{"compound": "Y₂BrF₅", "space_group": "P2₁/c", "method": "r2SCAN meta-GGA", "Young's modulus of elasticity [GPa]": 48}